Calculated properties

r2SCAN meta-GGA predicts that Na7Sn2H in Cmcm has a magnetic moment of 0.00 Bohr magnetons per atom.